Calculated properties

Compound	Space group	Functional	Remark	ΔE_mix vs. P213 CoSbS and P213 CoAsS [meV atom⁻¹]
Co4SbAs3S4	R3, No. 146	MS2	doubtful: it includes the strain energy of another functional's geometry	21.10